Calculated properties

r2SCAN+rVV10 predicts that CH4Co2O7P2 (C2/c) has a mean Bader atomic volume of cobalt of 9.9 Å^3, a mean Bader atomic volume of hydrogen of 4.4 Å^3, a mean Bader atomic volume of carbon of 12.7 Å^3, a mean Bader atomic volume of phosphorus of 3.3 Å^3 and a mean Bader atomic volume of oxygen of 14.7 Å^3.
r2SCAN gives monoclinic Sb1 Sc4 Se2 Te1 (P2/m, no. 10) a plasma frequency ωp of 3.36 eV, a vF,rms of 4.38 ×10⁵ m/s, a ρ0 × λ of 20.2 ×10⁻¹⁶ Ω m², a lowest plasma frequency ωp of 2.83 eV, a largest principal plasma frequency of 3.63 eV and a product of bulk resistivity and mean free path (ρ0λ) along the optimal axis of 17.6 ×10⁻¹⁶ Ω m².
r2SCAN gives the 193Ir Mössbauer spectrum of monoclinic Ge1 Ir1 Mg4 (C2/c, no. 15) an Ir isomer shift relative to Ir metal of 0.77 mm/s.
r2SCAN predicts that orthorhombic Rh3 Sr4 Zn1 (Pmm2, no. 25) has a bulk modulus B of 41 GPa.
r2SCAN predicts that tetragonal In2 N1 Ni4 (I4/mmm, no. 139) has a real part of the relative permittivity at 633 nm of -1.6 and an imaginary part of the dielectric constant at a wavelength of 633 nm of 14.
r2SCAN predicts that hexagonal Ce1 Pd2 Zn3 (P6/mmm, no. 191) has a principal EFG component Vzz at the Pd site of -0.63 ×10²¹ V/m², a Pd-site field-gradient asymmetry parameter of 0.92, an abs(CQ) for Pd of 10.1 MHz, a maximum palladium nuclear quadrupole resonance (NQR) frequency of 2.71 MHz, a principal EFG component Vzz at the Zn site of 5.38 ×10²¹ V/m² and a Zn-site field-gradient asymmetry parameter of 0.82.
r2SCAN predicts that Fe3Ir3Ga2 (Pmmm) has a largest local spin moment inside an integration sphere of 3.23 μB.
r2SCAN predicts that orthorhombic Ca1 O3 (Aea2, no. 41) has a stiffness matrix element C44 of 26.5 GPa, a stiffness matrix element C55 of 37.4 GPa and a stiffness matrix element C66 of 46.9 GPa.
r2SCAN gives LaFe2Ge2 (I4/mmm) a DOS at the Fermi level of 0.55 per eV per atom.
r2SCAN gives rhombohedral Mg1 Rh4 Sc2 Zn1 (R-3m, no. 166) an imaginary part of the interband dielectric function at 3 eV of 9.4 and an imaginary part of the interband dielectric function at 5 eV of 12.
r2SCAN predicts that cubic Fe1 Ir1 V1 Zn1 (F-43m, no. 216) has a crystallographic density Dx of 11.6 g/cm³.
r2SCAN+rVV10 predicts that orthorhombic C8H12FeN2O4S (Pmc21, no. 26) has a distance between the nearest nitrogen and hydrogen atoms of 1.02 Å, a distance between the nearest hydrogen and carbon atoms of 1.09 Å, a nearest-neighbour spacing d(C–C) of 1.39 Å, a distance between the nearest oxygen and sulfur atoms of 1.48 Å and a distance between the nearest iron and oxygen atoms of 2.04 Å.
r2SCAN gives CaLaNiAu (Amm2) a ΔEf of -0.5 eV atom⁻¹.
r2SCAN gives Zr3Ti3GeSi2 (P-62m) a spectral width of the hyperbolic regime of 0.00 eV and a mean interband ε″ (800–2500 nm) of 33.
HSE06 predicts that rhombohedral Ca4 Ce1 N8 Np3 (R-3m, no. 166) has a calculated band gap of 0.8 eV.
r2SCAN+rVV10 predicts that monoclinic La6 Ru1 Se5 (C2/m, no. 12) has a DOS at the Fermi level of 0.76 per eV per atom.